Computed values

KLi2BN2 (space group I4/mmm), +1% biaxial strain in the (110) plane
functional: LDA
atomic volume: 11.2 Å³/atom

Ba3Sn2TiO9 (space group P4/mmm, no. 123), (100) plane strained biaxially by -0.8%
functional: rigid-ion Morse (force field)
atomic volume: 13.5 Å³/atom